Calculated properties

Formula, Space group, Functional, Result
LaH2, P-3m1, r2SCAN+rVV10, maximum magnetic moment on an individual atom 0.10 μB; Js 0.12 T; spin polarization ratio at the Fermi energy (absolute value) 2 %; energy change from FM to the most stable non-FM ordering 15 meV per magnetic atom
Ti/3-layer BeTe/Si(110) heterostructure, -, PBE, electron SBH 0.874 eV; separation work 0.694 J/m2
LuIrGa, Pnma, r2SCAN meta-GGA, volume per atom 18.1 Å³ per atom
SrPd3H, Pm-3m, r2SCAN+rVV10, crystallographic density Dx 9.10 g/cc; ΔE vs. competing phases 75 meV per atom; atomisation energy per atom 3.93 eV per atom; total density of states (TDOS) at EF 0.22 per eV per atom